{"formula": "amorphous In-Ga-Zn-O (In:Ga:Zn = 2:3:1)", "case": "O atom (neighbours Ga at 1.87 Å (which has 4 O), Zn at 2.03 Å (4 O), In at 2.19 Å (4 O); 2.61 Å from the defect) at interstitial H (charge -1; as H on metal; nearest metals Ga at 1.6 Å, In at 1.9 Å, Ga at 2.9 Å, In at 3.3 Å and Ga at 3.4 Å)", "xc": "LAK on r2SCAN geometries", "remark": "such values missed their lab check; a learned potential made the glass; usually not the lowest form at this charge; includes a lasting rearrangement of the glass", "electric quadrupole coupling constant C_Q of the O-17 nucleus [MHz]": 5.63, "asymmetry ηQ of the quadrupole coupling tensor": 0.21}
{"formula": "a 4-atom Bi cluster on bare WC(0001), ending in W", "case": "lowest heaped or upright form", "xc": "r2SCAN+rVV10", "minimum Bi-Bi interatomic distance in the cluster [angstrom]": 2.96, "distance to the nearest surface W atom [angstrom]": 2.80, "net Bader charge of the cluster [e]": -0.69, "Hirshfeld net spin population N↑ − N↓ of the cluster [μB]": 0.0, "adhesion energy relative to the free cluster frozen in its supported geometry (positive = bound) [eV]": 9.85}
{"formula": "the aqueous cleavage of the Si-N bond of Si(NH2)F2-N(SiH3)2 (a cluster model of silicon nitride) by HO2⁻ (keeping its O-O bond)", "case": "3 further explicit waters, etchant at 1 mol/L, associative path", "xc": "LC-ωPBE-D3(BJ)/SMD//B3LYP-D4", "remark": "this method missed its lab check; no saddle was found, so a constrained structure stands in for it", "ΔG‡(TS1) vs. separated reactants (Si–O formation, 25 °C) [kJ mol⁻¹]": 28.3}
{"formula": "alpha-Al2O3", "sg": "R-3c", "case": "Si on Al's site next to interstitial O, charge 0, spin 1/2, about C1 symmetry", "xc": "HSE06", "remark": "this charge is never the stable one", "sum of Al atomic spin populations [electrons]": -0.02, "sum of O atomic spin populations [electrons]": 1.01, "sum of Si atomic spin populations [electrons]": 0.00}
{"formula": "hydroxylated anatase TiO2(001) surface with a terminal OH density of 4.7 nm⁻²", "case": "reaction O-H* + O-Ti(OMe)3* → (O)2Ti(OMe)2* + MeOH (later ligand exchange; following O-H* + Ti(OMe)4 → O-Ti(OMe)3* + MeOH; the grafted Ti is bonded to one O and one OH of the surface), A = 1.28 nm² per surface cell", "xc": "transition-state theory on r2SCAN+rVV10", "remark": "this method missed its lab check on barriers; may be largely strain; the products lie above the transition state", "decadic logarithm of the kinetic constant for passing over the barrier, k in s⁻¹, at 100 °C": 3.8, "decadic logarithm of the kinetic constant for passing over the barrier, k in s⁻¹, at 200 °C": 5.5, "decadic logarithm of the kinetic constant for passing over the barrier, k in s⁻¹, at 300 °C": 6.6, "decadic logarithm of the kinetic constant for passing over the barrier, k in s⁻¹, at 400 °C": 7.3}
{"formula": "cubic Co", "sg": "Fm-3m, #225", "case": "He_i diffusion, FM, p_He = 1 bar, assuming the solution stays dilute and no compound forms", "xc": "RPBE + harmonic transition-state theory", "remark": "not checked against measurements", "common logarithm of the permeability coefficient in atoms per metre per second at 100 °C": -48.8, "common logarithm of the permeability coefficient in atoms per metre per second at 400 °C": -19.6, "common logarithm of the permeability coefficient in atoms per metre per second at 800 °C": -6.0}
{"formula": "HfF4(100) surface", "case": "ligand transfer F* + BCl3 → Cl* + BFCl2, which hands Cl to a top Hf atom (originally bonded to 6 F; already with 2 Cl in place of as many F), surface area of 1.52 nm² per cell", "xc": "RPBE//r2SCAN+rVV10", "remark": "r2SCAN+rVV10 missed its lab check on barriers; other bonds change too", "barrier height measured from the adsorbed state [eV]": 1.42, "transition state energy with respect to the separated reactants [eV]": 1.67, "reverse barrier height referenced to the adsorbed products [eV]": 0.70, "max_(i<j) (Ej − Ei) along the reaction path, including desorption [eV]": 1.67}
{"formula": "P63mc phase of GaN incorporating 1.2×10²¹ Ti atoms per cm³ in place of 2.78% of its Ga atoms", "case": "neutral-dopant supercell, cell held at the pristine r2SCAN lattice, mirror-only site symmetry, spin-orbit coupling omitted", "xc": "HSE06 on r2SCAN geometries", "remark": "not checked against measurements; another form is close in energy, and other methods may prefer it", "magnetic moment per dopant atom [μB]": 1, "on-site magnetic moment of titanium [μB]": 0.85, "spin moment on the atoms adjacent to Ti [μB]": -0.03}
{"formula": "Pd(111) with 3.8×10¹⁴ cm⁻² F adsorbed on the terrace", "case": "etch step *PdF + *F → PdF2(g) (the Pd is an adatom, and takes F from the terrace), surface area of 1.05 nm² per cell", "xc": "r2SCAN+rVV10", "remark": "not checked against measurements; r2SCAN+rVV10's magnetism here may be an artefact; the saddle may be that of another motion", "energy barrier [eV]": 0.00, "reverse barrier height referenced to the adsorbed products [eV]": 0.77}
{"formula": "oxidation of GeH3-H at its Ge-H bond by HCl-containing aqueous H2O2", "case": "1 mol dm⁻³ preassociated etchant, 3 further water molecules treated explicitly, oxidation in one elementary step", "xc": "ωB97M-V/SMD//B3LYP-D4", "remark": "this method missed its lab check; B3LYP-D4 and ωB97M-V disagree, so the saddle may be misplaced; probably too high, as this functional overestimates saddles with a long O-O bond; ωB97M-V's barriers for Ge and SiGe are far above those from measured etch rates", "gas-phase electronic contribution to ΔG‡ at 25 °C [kJ mol⁻¹]": 92.8, "continuum solvation contribution to the Gibbs energy of activation at 25 °C [kJ mol⁻¹]": 8.7, "zero-point vibrational energy (ZPVE) contribution to the Gibbs energy of activation at 25 °C [kJ mol⁻¹]": -6.3, "finite-temperature enthalpy correction to the Gibbs free energy barrier (without ZPVE) at 25 °C [kJ mol⁻¹]": 2.4, "entropic component of the activation free energy (−TΔS, 25 °C) [kJ mol⁻¹]": 35.3}
{"formula": "metal–ferroelectric–metal stack (P4mm BaTiO3 (001) film, NiAl (001) electrodes with Ni termination, short-circuited)", "case": "17 cation-containing layers, TiO2 facing the electrodes, NiAl of CsCl type strained into registry with the film, atomically abrupt, monodomain", "xc": "PBEsol in Quantum ESPRESSO on r2SCAN+rVV10 geometries", "remark": "not checked against measurements; carriers spilled into the film in r2SCAN+rVV10, so barriers and fields reflect a pinned band edge, not the interface", "out-of-plane electric field in the film (negative when opposite to the polarization) [MV/cm]": -1.0}
{"formula": "amorphous Ga-Zn oxide (Ga:Zn = 1:2)", "case": "O atom (neighbours Ga at 1.92 Å (which has 4 O), Zn at 1.99 Å (4 O), Zn at 2.00 Å (4 O), Zn at 2.01 Å (4 O)), defect-free, quenched sample 7, 1 eV broadening, energy scale calibrated to ZnO's measured peak", "xc": "r2SCAN with half a core hole", "remark": "such values missed their lab check; a learned potential made the glass", "oxygen K-edge XAS onset (0.25 Mb cross-section threshold) [eV]": 532.38, "intensity-weighted mean energy of the O K-edge absorption (528–548 eV) [eV]": 539.19, "1st peak energy in O K-XANES (of 5 peaks) [eV]": 534.9, "energy of the 2nd of 5 peaks in the O K-edge XANES [eV]": 537.0, "position of the 3rd of 5 oxygen K-edge X-ray absorption peaks [eV]": 538.7, "X-ray absorption peak energy Ep (O K edge, 4th of 5 peaks) [eV]": 540.3}
{"formula": "one O atom on free-standing graphene with a trivacancy", "case": "where it lands", "xc": "r2SCAN+rVV10", "remark": "bonds of the sheet break open; an electronic state is unsure", "perpendicular distance to the sheet mid-plane [angstrom]": 0.00, "q_Bader(O) [e]": -1.14, "magnetic moment in the PAW sphere of O [μB]": 0.02, "minimum interatomic distance d_min between guest oxygen and the sheet's carbon [angstrom]": 1.37, "maximum displacement magnitude u_max among sheet atoms [angstrom]": 0.33}
{"formula": "cyclo[C(CHCH2)CHCHCHCH] adsorbed on Ru/Si-terminated CsCl-type RuSi(110) precovered with 14.4 Si per nm²", "case": "in-plane cell area 0.97 nm²", "xc": "rev-vdW-DF2", "remark": "this method missed its lab check on clean surfaces; the surface itself rearranges; the layer rearranges into a higher form than its reference, and a lower one may exist", "formation energy relative to CH4(g) and H2(g) [eV]": 7.17, "shift in adsorption energy vs. the clean surface (positive if weaker) [eV]": 0.23}
{"formula": "(001)-oriented polar orthorhombic ZrO2 (space group Pca2_1) between short-circuited titanium-terminated TiN(111) electrodes", "case": "8 cation planes thick, rock-salt TiN strained to fit the film, abrupt single-domain model, polarization counted from cubic fluorite, with 1/2 F added for each outermost cation at its top interface, at the top electrode", "xc": "r2SCAN+rVV10", "remark": "this method missed its lab check; a band edge is near the Fermi level in r2SCAN+rVV10, so carriers may spill into the film; includes any change in the interface's bonding", "effective screening length of the electrodes [angstrom]": -0.007}
{"formula": "cubic diamond (C)", "case": "nearest-neighbor B_C–Si_C pair, charge 0, spin 1/2, about C3v symmetry, nucleus: Si with 3 C at 1.73 Å and 1 B at 1.83 Å, part of the defect, 1.83 Å from the atom with the most spin", "xc": "r2SCAN on HSE06 geometries", "∫(ρ↑ − ρ↓) dV over the atom's Voronoi cell [electrons]": 0.173}
{"formula": "isolated Zn adatom at a close-packed step edge of Nb(110)", "xc": "transition-state theory on RPBE with PBEsol's prefactor", "remark": "the same calculation in r2SCAN+rVV10 missed its lab check on barriers; the slab's magnetism may be an artefact", "terrace hopping rate per path at 25 °C [s⁻¹]": 2.8e+10, "terrace hopping rate per path at 100 °C [s⁻¹]": 6.2e+10}
{"formula": "OH-terminated α-cristobalite SiO2(101), 4.9 single SiOH/nm²", "case": "reaction O-Fe(acac)2* + H2O → O-Fe(OH)(acac)* + Hacac (co-reactant's ligand exchange; following O-H* + Fe(acac)3 → O-Fe(acac)2* + Hacac; the grafted Fe is bonded to one O of the surface), A = 1.63 nm² per surface cell", "xc": "r2SCAN+rVV10", "d_Fe-O (new bond, final state) [angstrom]": 1.88, "d_H-O (new bond, final state) [angstrom]": 0.98}
{"formula": "AlN(10-10), with one NH2 on each top Al and one H on each top N", "case": "band of the C-C stretch of CH3 bonded to C (mixed with the rock of CH3 bonded to C; the higher in wavenumber of 2 such; 2 modes per cell) at the reacting site after the step N-H* + Hf(NEtMe)4 → N-Hf(NEtMe)3* + HNEtMe, 0.9 nm² cell", "xc": "rev-vdW-DF2", "remark": "the product may have lower forms", "intensity-weighted band centre (harmonic) [1/cm]": 1029}
{"formula": "hexagonal Ti", "sg": "P6_3/mmc, #194", "xc": "RPBE on rescaled r2SCAN geometries", "remark": "not checked against measurements", "bulk Sharvin conductance per unit area in the [2-1-10] direction at 300 K [×10¹⁵ S/m²]": 0.620}
{"formula": "N2 adsorbed on Rh(111) precovered with 1.9 (Cp) per nm²", "case": "1.57 nm² cell", "xc": "rev-vdW-DF2", "nearest surface Rh distance from adsorbate N [angstrom]": 1.91, "nitrogen–nitrogen bond length in the adsorbate [angstrom]": 1.12}
{"formula": "vapor-phase ligand metathesis of NiCl2 with SiH2I2 giving NiClI and SiH2ClI", "xc": "transition-state theory with Eckart tunneling on ωB97M-V//ωB97X-D3(BJ)", "remark": "not checked against measurements", "log10 of the per-collision reaction probability at 100 °C in the high-pressure limit": -6.0, "log10 of the per-collision reaction probability at 200 °C in the high-pressure limit": -5.7, "log10 of the per-collision reaction probability at 300 °C in the high-pressure limit": -5.5, "log10 of the per-collision reaction probability at 400 °C in the high-pressure limit": -5.4}
{"formula": "cubic Y2O3", "sg": "Ia-3", "case": "Si on Y's site, on the Y site with 6 O neighbours at a mean 2.28 Å, net spin 0 μB at charge -1 and 1 μB at charge -2, in a metastable form at charge -2", "xc": "HSE06 + one-dimensional multiphonon theory", "remark": "it has rearranged away from the named sites; from an extrapolated curve; such values missed their lab check badly, and real capture can be far faster", "direct multiphonon electron capture cross-section at 300 K, charge state -1 [cm²]": 4.8e-20, "direct multiphonon electron capture cross-section at 150 K, charge state -1 [cm²]": 1.5e-23, "direct multiphonon electron capture cross-section at 450 K, charge state -1 [cm²]": 1.4e-18, "electron capture coefficient Cn at 300 K by direct multiphonon capture, initial charge state -1 [cm³/s]": 7.8e-13, "activation energy of the electron capture cross-section near 300 K, charge state -1 [eV]": 0.25}
{"formula": "an In vacancy near the interface of HfO2 on In-terminated InAs(001)", "case": "3.5 Å into the InAs from interface 2, the lower cation-terminated (001) face of InAs against HfO2, at a site bonded to 4 As, Fermi level at the VBM of InAs, against tetragonal In", "xc": "r2SCAN", "remark": "one site in one model; not checked against measurements", "E_f (q = 0) [eV]": 3.06, "E_f (q = -2) [eV]": 3.70}
{"formula": "GaP", "case": "Ba_Ga defect", "xc": "r2SCAN with HSE06 band edges", "remark": "this method missed its lab check on levels", "ZPL (e⁻ capture at q = 0) [eV]": 1.14, "relaxation energy E_rel (electron capture, initial charge 0) [eV]": 0.27, "average phonon energy ⟨ħω⟩ for electron trapping at a defect of charge 0 [meV]": 33, "lower bound to the Huang-Rhys S factor for electron capture at a centre in charge state 0": 8.0, "classical barrier height Eb for radiationless electron capture at defect charge 0 [eV]": 0.71, "emission linewidth at 300 K for electron capture by the 0 charge state [eV]": 0.30}
{"formula": "amorphous In-Ga-Zn-O (In:Ga:Zn = 2:1:3)", "case": "24 In atoms, sample 6, generated by quenching, no defect introduced", "xc": "r2SCAN with semicore states", "remark": "such values missed their lab check, which had only other elements; a learned potential made the glass", "absolute indium-115 quadrupolar coupling C_Q averaged over all indium atoms [MHz]": 224, "mean absolute ¹¹⁵In C_Q of the 7 InO5 sites [MHz]": 244, "mean absolute ¹¹⁵In C_Q of the 16 InO6 sites [MHz]": 205}
{"formula": "bare β-Si3N4(10-10)", "case": "surface Si atom (bonded to 4 N; 0.6 Å below the adsorbate-free surface's top heavy atom) beside intact adsorbed aniline, coverage 0.76 per nm²", "xc": "HSE06 ΔSCF on r2SCAN+rVV10 geometries", "remark": "its lab check passed, but had no case like this; at best metastable, as a reacted form is lower; a bond of the surface opens", "BE(Si 2p3/2) relative to E_vac of the surface prior to adsorption (single-line experimental calibration) [eV]": 108.54, "Si 2p3/2 relative binding energy (substrate line set to zero) [eV]": 1.11}
{"formula": "IrO2", "sg": "P42/mnm", "case": "Rh migration by the vacancy mechanism, on Ir's site, paired with a vacancy of Ir", "xc": "r2SCAN", "QTAIM charge of Rh in the ground-state configuration [e]": 1.60, "magnetic moment of the rhodium atom in the minimum-energy configuration [μB]": 0, "relaxation volume in the lowest-energy state [Å3]": -4.4, "shortest Rh-O distance in the lowest-energy state [angstrom]": 1.97}
{"formula": "Ge vacancy near the interface of coherently strained Si0.5Ge0.5 on a Si(001) substrate", "case": "at a depth of 3.5 Å in the Si0.5Ge0.5 from interface 1", "xc": "r2SCAN", "remark": "one site in one model; a nearby site is lower; a lower state of another sort isn't counted; the same calculation in HSE06 missed its lab check", "E(0/-1) − EV, with EV of Si0.5Ge0.5 [eV]": 0.10}
{"formula": "ZrHfO4", "sg": "Pc, #7", "case": "nearest-neighbor F_O–Y_Hf pair, polar orthorhombic phase, Hf and Zr in alternate (001) planes, charge +1, spin 1/2, on the O site with 2 Hf and 1 Zr at a mean 2.11 Å, about C1 symmetry, nucleus: F with 1 Y at 2.20 Å, 1 Zr at 2.21 Å, 1 Hf at 2.23 Å and 1 O at 2.41 Å, part of the defect, 3.17 Å from the atom with the most spin", "xc": "r2SCAN on HSE06 geometries", "remark": "a lower, rearranged state exists", "∫(ρ↑ − ρ↓) dV over the atom's Voronoi cell [electrons]": -0.001}
{"formula": "wurtzite AlN(0001) thin-film capacitor with its top and bottom W(110) electrodes shorted together", "case": "8 cation planes thick, bcc W strained to fit the film, abrupt single-domain model, polarized from bottom to top, with one N vacancy in the layer of cation plane 5 from the bottom, one per 42 Å², neutral cell", "xc": "RPBE on r2SCAN+rVV10 geometries", "remark": "not checked against measurements", "vacancy formation energy E_f (N2 reference at 0 K, no correction) [eV]": 4.80}
{"formula": "α-AlF3(01-12) at its sixfold-coordinated site", "case": "ligand transfer F* + AlCl(CH3)2 → CH3* + AlFCl(CH3), which hands CH3 to a top Al atom (originally bonded to 6 F; already with 2 CH3 in place of as many F), surface area of 1.92 nm² per cell", "xc": "r2SCAN+rVV10", "remark": "not checked against measurements", "adsorption energy before reaction (negative if bound) [eV]": -2.11}